DFT results

G0W0 from r²SCAN + r²SCAN+rVV10 relaxation energies gives a Ba substitutional on In in zinc blende indium phosphide (F-43m, no. 216) (remark: not converged with the cell's size; not checked against measurements) a (+/0) level relative to the valence band maximum of 0.54 eV and a (0/-) level relative to the valence band maximum of 0.71 eV.
rev-vdW-DF2 gives the Si-terminated CoSi2(111) surface reaction Cp → cyclo[CCHCHCHCH] + H (all species adsorbed) (remark: not checked against measurements) a reaction energy relative to isolated adsorbed species, without coadsorbate interactions of -0.11 eV.
harmonic transition-state theory on r²SCAN+rVV10//rev-vdW-DF2 predicts that CH3OH(ads) → CH2OH(ads) + H(ads) on Ru(0001) at a PhEt precoverage of 1.3 nm⁻² (1.59 nm² cell, PhEt: ethylbenzene) (remark: the same calculation in rev-vdW-DF2 missed its lab check on clean surfaces' barriers) has a log10 k_fwd (s⁻¹) at 200 °C of 5.6, a log10 k_fwd (s⁻¹) at 300 °C of 6.7, a log10 k_fwd (s⁻¹) at 400 °C of 7.5 and a common logarithm of the rate constant of the back reaction in s⁻¹ per site, at 300 °C and unit coverages of 3.3.
HSE06 on r²SCAN geometries predicts that an H atom (of a hydroxyl; nearest O at 0.971 and 2.13 Å; its O has Ga at 1.89 Å (which has 4 O), Zn at 2.01 Å (5 O)) at interstitial H (charge +1; as a hydroxyl; nearest metals Zn at 2.2 Å, Ga at 2.4 Å, In at 2.7 Å, Ga at 2.8 Å and In at 2.9 Å) in glassy InGaZnO4 (remark: such values missed their lab check, which had only other elements; a learned potential made the glass) has a nuclear quadrupole coupling constant C_Q of ²H of 0.284 MHz and an EFG asymmetry parameter η of 0.04.
RPBE//r²SCAN+rVV10 predicts that the etch step F(g) → F (on its neighbour Ge), with none of the surface's bonds parted (the first reaction of F• near the Ge-Ge back bond of (*Ge)GeF3; once the site has reacted with 2 F2) on Si0.5Ge0.5(100) (2×1) reconstruction with one F on each atom of the dimers (1.22 nm^2 surface supercell) (remark: not checked against measurements; its electronic state is in doubt; one random arrangement of the alloy; the product is barely a minimum) has an energy of reaction, separated reactants to product of -2.72 eV.
HSE06 gives Al on Si's site next to Au on Si's site in diamond cubic Si (Fd-3m) (charge +1, spin 1/2, about Cs symmetry, nucleus: Si with 4 Si at 2.33 to 2.36 Å, 6.17 Å from the atom with the most spin, mean of 2 alike) (remark: the isotropic part lacks core polarization) an isotropic part of the ²⁹Si hyperfine tensor of -6.68 MHz and a ²⁹Si dipolar hyperfine coupling T (A∥ = a_iso + 2T) of -4.05 MHz.
rev-vdW-DF2 predicts that the reaction SiH* → H* + Si* on Si/Ti-terminated C54-TiSi2(131) (axes a < b < c) (remark: not checked against measurements) has a reaction energy relative to isolated adsorbed species, without coadsorbate interactions of -0.06 eV.
PBEsol on r²SCAN geometries gives the model's 14 N atoms bonded to five Ti and one Hf in the electrode in a stack of TiN(001)/amorphous HfO2/TiN(001) (remark: atoms' shifts narrowly missed their lab check; one small model of the interface; the stack has a lower, rebuilt form) an average N 1s core-level shift in the initial-state approximation, relative to the mean binding energy inside the electrode of 0.01 eV, a min. initial-state N 1s BE shift vs. the mean BE inside the electrode of -0.18 eV and a maximum initial-state ΔEB(N 1s) relative to the mean EB inside the electrode of 0.19 eV.